Simulation summary

Q: What does r2SCAN give for tetragonal CsCeO2 (P4/mmm) (-1% uniaxial deformation along [001])?
A: The Fermi-surface average of vF is 1.275 10⁵ m/s and the maximum atom-resolved spin moment is 0.523 Bohr magnetons.

Q: What does PBE give for tetragonal TiMoN2 (P4/mmm) (constrained to the TiNbN2 lattice) (remark: doubtful)?
A: The Fermi-surface average of vF is 4.816 10⁵ m/s.